First-principles data

amorphous Ga-Zn oxide (Ga:Zn = 1:2), O atom (bonded to 4 Zn; 3.95 Å from the defect) at interstitial H (charge -1; as a hydroxyl; nearest metals Ga at 2.3 Å, Zn at 2.4 Å, Ga at 2.6 Å, Ga at 2.7 Å and Zn at 2.8 Å) by r2SCAN meta-GGA (remark: such values missed their lab check; a learned potential made the glass; it may ionize in a larger cell; metals trap two of the electrons, and in HSE06 such forms are almost never as stable as charge +1) => nuclear quadrupole coupling constant C_Q of ¹⁷O -1.72 MHz, electric-field-gradient (EFG) asymmetry η 0.21
amorphous In-Ga oxide (In:Ga = 2:1), O atom (bonded to 1 In and 2 Ga; 2.83 Å from the defect) at an O vacancy holding one H (charge +1; as H on metal; the missing O was bonded to 3 In and 1 Ga; nearest metals In at 2.2 Å, In at 2.2 Å, In at 2.2 Å, Ga at 2.3 Å and Ga at 4.0 Å) by r2SCAN meta-GGA (remark: such values missed their lab check; a learned potential made the glass) => nuclear quadrupole coupling constant C_Q of ¹⁷O 4.73 MHz, electric-field-gradient (EFG) asymmetry η 0.29
amorphous In-Ga-Zn oxide (In:Ga:Zn = 2:3:1), O atom (bonded to 1 In and 2 Ga; 3.48 Å from the defect) at an O vacancy (charge 0; the missing O was bonded to 2 In, 1 Ga and 1 Zn; nearest metals Zn at 1.4 Å, In at 1.8 Å, In at 2.3 Å, Ga at 2.7 Å and Ga at 3.8 Å) by r2SCAN meta-GGA (remark: such values missed their lab check; a learned potential made the glass) => nuclear quadrupole coupling constant C_Q of ¹⁷O 3.81 MHz, electric-field-gradient (EFG) asymmetry η 0.65
a-In–Ga–Zn–O with cation ratio In:Ga:Zn = 2:1:1, O atom (bonded to 3 In and 1 Zn; to 3 In and 1 Ga without the defect; 2.69 Å from the defect) at an O vacancy holding one H (charge +1; as H on metal; the missing O was bonded to 1 In, 2 Ga and 1 Zn; nearest metals Ga at 1.8 Å, Zn at 1.8 Å, In at 2.2 Å, Ga at 2.9 Å and In at 3.7 Å) by r2SCAN meta-GGA (remark: such values missed their lab check; a learned potential made the glass) => nuclear quadrupole coupling constant C_Q of ¹⁷O 2.83 MHz, electric-field-gradient (EFG) asymmetry η 0.60
amorphous indium-zinc oxide (1:3 In:Zn), O atom (bonded to 3 In and 1 Zn; 3.53 Å from the defect) at an O vacancy holding two H (charge +2; as one H on metal and a hydroxyl; the missing O was bonded to 3 In and 1 Zn; nearest metals Zn at 1.7 Å, In at 2.0 Å, In at 2.6 Å, In at 3.0 Å and In at 3.6 Å) by r2SCAN meta-GGA (remark: such values missed their lab check; a learned potential made the glass) => nuclear quadrupole coupling constant C_Q of ¹⁷O -1.70 MHz, electric-field-gradient (EFG) asymmetry η 0.16
amorphous gallium-zinc oxide (1:1 Ga:Zn), O atom (bonded to 2 Ga and 1 Zn; 2.84 Å from the defect) at an O vacancy holding one H (charge +1; as H on metal; the missing O was bonded to 2 Ga and 1 Zn; nearest metals Ga at 1.6 Å, Ga at 2.0 Å, Zn at 2.5 Å, Zn at 3.1 Å and Zn at 3.3 Å) by LAK on r2SCAN geometries (remark: such values missed their lab check; a learned potential made the glass) => nuclear quadrupole coupling constant C_Q of ¹⁷O 3.74 MHz
amorphous In-Ga-Zn oxide (In:Ga:Zn = 1:2:1), O atom (bonded to 1 In, 2 Ga and 1 Zn; 3.79 Å from the defect) at interstitial H (charge -1; as a hydroxyl; nearest metals Ga at 2.2 Å, Zn at 2.4 Å, Zn at 2.5 Å, Ga at 2.5 Å and Zn at 2.6 Å) by LAK on r2SCAN geometries (remark: such values missed their lab check; a learned potential made the glass; metals trap two of the electrons, and in HSE06 such forms are almost never as stable as charge +1; includes a lasting rearrangement of the glass) => nuclear quadrupole coupling constant C_Q of ¹⁷O 2.82 MHz
amorphous Ga2O3 (a-Ga2O3), O atom (bonded to 3 Ga; 3.05 Å from the defect) at an O vacancy holding two H (charge +2; as one H on metal and a hydroxyl; the missing O was bonded to 3 Ga; nearest metals Ga at 1.8 Å, Ga at 1.9 Å, Ga at 2.3 Å, Ga at 3.0 Å and Ga at 3.7 Å) by LAK on r2SCAN geometries (remark: such values missed their lab check; a learned potential made the glass) => nuclear quadrupole coupling constant C_Q of ¹⁷O 6.03 MHz